Calculated properties

compound & symmetry & case & functional & remark & result \\
\hline
anatase TiO2 & I41/amd & vanadium (V, which isn't a vacancy) on Ti's site, charge +2, spin 1/2, about C1 symmetry, nucleus: O with 1 V at 1.79 Å and 2 Ti at 2.08 to 2.10 Å, 2.62 Å from the atom with the most spin & DFT-HSE06 & a lower, rearranged state exists & isotropic hyperfine interaction with the oxygen-17 nucleus -9.40 MHz; anisotropic part b of the ¹⁷O hyperfine interaction (A∥ = a_iso + 2b) -7.94 MHz; nuclear quadrupole coupling constant of ¹⁷O -2.36 MHz; η 0.88; ∫(ρ↑ − ρ↓) dV over the atom's Voronoi cell 0.046 electrons; s-projected spin magnetization within the atom's PAW sphere 0.001 electrons \\
m-hafnium oxide & - & Ca incorporated on the Hf sublattice neighboring Ti incorporated on the Hf sublattice, charge -1, spin 1/2, about C1 symmetry, nucleus: O with 3 Hf at 2.15 to 2.18 Å and 1 O at 2.16 Å, with the most spin & PBEsol on HSE06 geometries & this charge is never the stable one & isotropic hyperfine interaction with the oxygen-17 nucleus -46.9 MHz; anisotropic part b of the ¹⁷O hyperfine interaction (A∥ = a_iso + 2b) -77.1 MHz; nuclear quadrupole coupling constant of ¹⁷O -6.90 MHz; ∫(ρ↑ − ρ↓) dV over the atom's Voronoi cell 0.488 electrons \\
gallium arsenide & - & Be incorporated on the Ga sublattice neighboring O incorporated on the As sublattice, charge -1, spin 1/2, about Cs symmetry, nucleus: O with 1 Be at 1.62 Å and 2 Ga at 2.02 Å, part of the defect, 3.08 Å from the atom with the most spin & PBEsol on HSE06 geometries & this charge is never the stable one & isotropic hyperfine interaction with the oxygen-17 nucleus -111 MHz; anisotropic part b of the ¹⁷O hyperfine interaction (A∥ = a_iso + 2b) -6.77 MHz; nuclear quadrupole coupling constant of ¹⁷O 5.32 MHz; ∫(ρ↑ − ρ↓) dV over the atom's Voronoi cell 0.079 electrons \\
HfZrO4 & Pc & F on O's site next to Y on Zr's site, polar orthorhombic phase, Hf and Zr in alternate (001) planes, charge -1, spin 1/2, on the O site with 1 Hf and 2 Zr at a mean 2.11 Å, about C1 symmetry, nucleus: O with 2 Zr at 2.01 to 2.21 Å and 1 Hf at 2.08 Å, 2.21 Å from the atom with the most spin & r2SCAN on HSE06 geometries & this charge is never the stable one; in a test radical the isotropic part was over 25% off the all-electron value & isotropic hyperfine interaction with the oxygen-17 nucleus -8.15 MHz; anisotropic part b of the ¹⁷O hyperfine interaction (A∥ = a_iso + 2b) -3.30 MHz \\
sapphire (alumina) & - & Hf incorporated on the Al sublattice neighboring Hf incorporated on the Al sublattice, charge 0, spin 1, about Ci symmetry, nucleus: O with 3 Al at 1.84 to 2.11 Å and 1 Hf at 2.11 Å, 2.11 Å from the atom with the most spin, mean of 2 alike & DD-PBE0 on HSE06 geometries & the ground state is unsure & isotropic hyperfine interaction with the oxygen-17 nucleus -1.80 MHz; anisotropic part b of the ¹⁷O hyperfine interaction (A∥ = a_iso + 2b) -2.21 MHz; nuclear quadrupole coupling constant of ¹⁷O 2.69 MHz; ∫(ρ↑ − ρ↓) dV over the atom's Voronoi cell 0.053 electrons \\
monoclinic ZrO2 & P21/c & N on O's site next to N on O's site, charge +1, spin 1/2, on the O site with 3 Zr at a mean 2.09 Å and the O site with 3 Zr at a mean 2.09 Å, about C1 symmetry, nucleus: O with 4 Zr at 2.16 to 2.28 Å, 5.09 Å from the atom with the most spin & DFT-HSE06 & - & isotropic hyperfine interaction with the oxygen-17 nucleus -5.62 MHz; anisotropic part b of the ¹⁷O hyperfine interaction (A∥ = a_iso + 2b) -1.12 MHz; nuclear quadrupole coupling constant of ¹⁷O -0.88 MHz; η 0.13; ∫(ρ↑ − ρ↓) dV over the atom's Voronoi cell 0.007 electrons; s-projected spin magnetization within the atom's PAW sphere 0.001 electrons \\
β-gallium oxide & - & Al incorporated on the Ga sublattice neighboring Ca incorporated on the Ga sublattice, charge 0, spin 1/2, on the Ga site with 6 O at a mean 2.00 Å and the Ga site with 6 O at a mean 2.00 Å, about C1 symmetry, nucleus: O with 2 Ga at 1.87 to 1.88 Å and 1 Al at 1.90 Å, 2.6 Å from the atom with the most spin & DD-PBE0 on HSE06 geometries & - & isotropic hyperfine interaction with the oxygen-17 nucleus -16.0 MHz; anisotropic part b of the ¹⁷O hyperfine interaction (A∥ = a_iso + 2b) -12.3 MHz; nuclear quadrupole coupling constant of ¹⁷O 5.86 MHz; ∫(ρ↑ − ρ↓) dV over the atom's Voronoi cell 0.069 electrons \\
magnesium oxide & - & Na incorporated on the Mg sublattice neighboring a missing Mg atom, charge +1, spin 2, about C2v symmetry, nucleus: O with 5 Mg at 2.12 to 2.23 Å, 2.91 Å from the atom with the most spin, mean of 2 alike & DFT-HSE06 & - & isotropic hyperfine interaction with the oxygen-17 nucleus -11.2 MHz; anisotropic part b of the ¹⁷O hyperfine interaction (A∥ = a_iso + 2b) -28.0 MHz; nuclear quadrupole coupling constant of ¹⁷O -14.1 MHz; η 0.03; ∫(ρ↑ − ρ↓) dV over the atom's Voronoi cell 0.758 electrons; s-projected spin magnetization within the atom's PAW sphere 0.011 electrons \\
hexagonal La2O3 & P-3m1 & Ge on La's site, charge -2, spin 1/2, about C1 symmetry, nucleus: O with 5 La at 2.39 to 2.81 Å, 3.43 Å from the atom with the most spin & DD-PBE0 on HSE06 geometries & this charge is never the stable one & isotropic hyperfine interaction with the oxygen-17 nucleus -9.36 MHz; anisotropic part b of the ¹⁷O hyperfine interaction (A∥ = a_iso + 2b) -2.37 MHz; nuclear quadrupole coupling constant of ¹⁷O 1.61 MHz; ∫(ρ↑ − ρ↓) dV over the atom's Voronoi cell 0.024 electrons \\
cassiterite (tin dioxide) & - & Ru incorporated on the Sn sublattice, charge 0, spin 1, about D2h symmetry, nucleus: O with 1 Ru at 1.99 Å and 2 Sn at 2.10 Å, 1.99 Å from the atom with the most spin, mean of 2 alike & PBEsol on HSE06 geometries & - & isotropic hyperfine interaction with the oxygen-17 nucleus 0.69 MHz; anisotropic part b of the ¹⁷O hyperfine interaction (A∥ = a_iso + 2b) -5.85 MHz; nuclear quadrupole coupling constant of ¹⁷O 6.02 MHz; ∫(ρ↑ − ρ↓) dV over the atom's Voronoi cell 0.110 electrons \\
gallium nitride & - & Mn incorporated on the Ga sublattice neighboring O incorporated on the N sublattice, charge 0, spin 5/2, about Cs symmetry, nucleus: O with 3 Ga at 1.97 to 1.98 Å and 1 Mn at 2.16 Å, part of the defect, 2.16 Å from the atom with the most spin & PBEsol on HSE06 geometries & - & isotropic hyperfine interaction with the oxygen-17 nucleus -7.95 MHz; anisotropic part b of the ¹⁷O hyperfine interaction (A∥ = a_iso + 2b) -0.92 MHz; nuclear quadrupole coupling constant of ¹⁷O 2.72 MHz; ∫(ρ↑ − ρ↓) dV over the atom's Voronoi cell 0.085 electrons \\
hafnon (hafnium silicate) & - & vanadium incorporated on the Hf sublattice, charge 0, spin 1/2, about D2d symmetry, nucleus: O with 1 Si at 1.63 Å, 1 V at 2.05 Å and 1 Hf at 2.27 Å, 2.05 Å from the atom with the most spin, mean of 4 alike & r2SCAN on HSE06 geometries & in a test radical the isotropic part was over 25% off the all-electron value & isotropic hyperfine interaction with the oxygen-17 nucleus 4.96 MHz; anisotropic part b of the ¹⁷O hyperfine interaction (A∥ = a_iso + 2b) -3.50 MHz \\
zinc oxide & - & Ir incorporated on the Zn sublattice, charge 0, spin 3/2, about C3v symmetry, nucleus: O with 3 Zn at 1.96 to 1.97 Å and 1 Ir at 2.15 Å, 2.15 Å from the atom with the most spin, mean of 3 alike & PBEsol on HSE06 geometries & - & isotropic hyperfine interaction with the oxygen-17 nucleus -21.3 MHz; anisotropic part b of the ¹⁷O hyperfine interaction (A∥ = a_iso + 2b) -4.02 MHz; nuclear quadrupole coupling constant of ¹⁷O -1.64 MHz; ∫(ρ↑ − ρ↓) dV over the atom's Voronoi cell 0.168 electrons \\
quartz (silica) & #154 & S incorporated on the O sublattice neighboring H in an interstitial position, charge 0, spin 1/2, about C1 symmetry, nucleus: O with 2 Si at 1.61 Å, 2.55 Å from the atom with the most spin & PBEsol on HSE06 geometries & this charge is never the stable one & isotropic hyperfine interaction with the oxygen-17 nucleus -19.0 MHz; anisotropic part b of the ¹⁷O hyperfine interaction (A∥ = a_iso + 2b) -2.51 MHz; nuclear quadrupole coupling constant of ¹⁷O -5.18 MHz; ∫(ρ↑ − ρ↓) dV over the atom's Voronoi cell 0.018 electrons \\
cubic Y2O3 & Ia-3 & Ni on Y's site, charge -2, spin 1/2, on the Y site with 6 O at a mean 2.28 Å, about C1 symmetry, nucleus: O with 3 Y at 2.16 to 2.22 Å, 2.95 Å from the atom with the most spin & r2SCAN on HSE06 geometries & in a test radical the isotropic part was over 25% off the all-electron value & isotropic hyperfine interaction with the oxygen-17 nucleus -6.27 MHz; anisotropic part b of the ¹⁷O hyperfine interaction (A∥ = a_iso + 2b) -2.52 MHz \\
sinoite (disilicon dinitride oxide) & - & Mn incorporated on the Si sublattice, charge +1, spin 1, about C1 symmetry, nucleus: O with 1 Si at 1.66 Å and 1 Mn at 1.68 Å, 1.68 Å from the atom with the most spin & r2SCAN on HSE06 geometries & in a test radical the isotropic part was over 25% off the all-electron value & isotropic hyperfine interaction with the oxygen-17 nucleus -4.01 MHz; anisotropic part b of the ¹⁷O hyperfine interaction (A∥ = a_iso + 2b) 3.55 MHz \\
4H-silicon carbide & - & Mg incorporated on the Si sublattice neighboring O incorporated on the C sublattice, 4H polytype, charge -1, spin 1/2, on the hexagonal site of C and the quasi-cubic site of Si, about Cs symmetry, nucleus: O with 2 Si at 1.75 Å and 1 Mg at 2.05 Å, part of the defect, 2.59 Å from the atom with the most spin & DFT-HSE06 & - & isotropic hyperfine interaction with the oxygen-17 nucleus -52.7 MHz; anisotropic part b of the ¹⁷O hyperfine interaction (A∥ = a_iso + 2b) -3.01 MHz; nuclear quadrupole coupling constant of ¹⁷O -4.82 MHz; η 0.62; ∫(ρ↑ − ρ↓) dV over the atom's Voronoi cell 0.032 electrons; s-projected spin magnetization within the atom's PAW sphere 0.006 electrons \\
c-indium oxide & - & Ir incorporated on the In sublattice, charge +3, spin 3/2, on the In site with 6 O at a mean 2.18 Å, about S6 symmetry, nucleus: O with 1 Ir at 1.93 Å and 3 In at 2.27 to 2.38 Å, 1.93 Å from the atom with the most spin, mean of 6 alike & r2SCAN on HSE06 geometries & in a test radical the isotropic part was over 25% off the all-electron value & isotropic hyperfine interaction with the oxygen-17 nucleus -7.13 MHz; anisotropic part b of the ¹⁷O hyperfine interaction (A∥ = a_iso + 2b) 4.49 MHz \\
argutite (germanium dioxide) & - & As incorporated on the Ge sublattice neighboring N incorporated on the O sublattice, charge +1, spin 1/2, about Cs symmetry, nucleus: O with 3 Ge at 1.87 to 1.92 Å, 2.68 Å from the atom with the most spin, mean of 2 alike & r2SCAN on HSE06 geometries & in a test radical the isotropic part was over 25% off the all-electron value & isotropic hyperfine interaction with the oxygen-17 nucleus -1.92 MHz; anisotropic part b of the ¹⁷O hyperfine interaction (A∥ = a_iso + 2b) -3.08 MHz \\